ordered InAs$_{0.25}$P$_{0.75}$ (I-42m) by r2SCAN → ε$_{∞}$ (r2SCAN) 10.25
AgCuCdSiSe$_{4}$ (I-4) by r2SCAN → ε$_{∞}$ (r2SCAN) 8.08
Ba$_{2}$CdAs$_{2}$ (Ibam) by r2SCAN → ε$_{∞}$ (r2SCAN) 8.93
MgTa$_{2}$O$_{6}$ (magnesium tantalate) (P-31m) by r2SCAN → ε$_{∞}$ (r2SCAN) 4.27
BiGaO3 (Cmc21) by r2SCAN → ε$_{∞}$ (r2SCAN) 5.19
Cs$_{5}$RbPtTe$_{2}$ (Pnma) by r2SCAN → ε$_{∞}$ (r2SCAN) 4.32
wurtzite magnesium sulfide by r2SCAN → ε$_{∞}$ (r2SCAN) 3.76 [measured: MgS (rock-salt, Fm-3m): electronic permittivity = 5.11]
Ag2MoO4 (Fddd) by r2SCAN → ε$_{∞}$ (r2SCAN) 4.56
ordered Cs$_{0.125}$K$_{0.875}$Si (Pa-3) by r2SCAN → ε$_{∞}$ (r2SCAN) 5.22
Zn$_{4}$GeTe$_{5}$ (P3m1) by r2SCAN → ε$_{∞}$ (r2SCAN) 11.17
Cs2Rb2PdTe2Cl2 (Cmmm) by r2SCAN → ε$_{∞}$ (r2SCAN) 4.93
LiZn$_{6}$IO$_{4}$F$_{12}$ (Pmmm) by r2SCAN → ε$_{∞}$ (r2SCAN) 2.79
NaSiB$_{6}$ (Cmce) by r2SCAN → ε$_{∞}$ (r2SCAN) 7.59
Zn5S3F4 (C2221) by r2SCAN → ε$_{∞}$ (r2SCAN) 4.10
CuInHfS$_{4}$ (Imma) by r2SCAN → ε$_{∞}$ (r2SCAN) 9.49
LuAu$_{3}$O$_{6}$ (C2/m) by r2SCAN → ε$_{∞}$ (r2SCAN) 6.44
InCrNbO$_{7}$ (Pca2$_{1}$) by r2SCAN → ε$_{∞}$ (r2SCAN) 4.48
Hg$_{2}$Ga$_{2}$S$_{5}$ (C2) by r2SCAN → ε$_{∞}$ (r2SCAN) 6.40
RuTeSe (Pmn2$_{1}$) by r2SCAN → ε$_{∞}$ (r2SCAN) 17.00
orthorhombic perovskite barium hafnium sulfide by r2SCAN → ε$_{∞}$ (r2SCAN) 7.69
AgBiS$_{2}$ (silver bismuth sulfide) (Fd-3m) by r2SCAN → ε$_{∞}$ (r2SCAN) 14.68
ilmenite sodium antimonate by r2SCAN → ε$_{∞}$ (r2SCAN) 3.10
chalcopyrite BeSiN2 (I-42d) by r2SCAN → ε$_{∞}$ (r2SCAN) 4.29
ZnAl2Te4 (P-421m) by r2SCAN → ε$_{∞}$ (r2SCAN) 7.32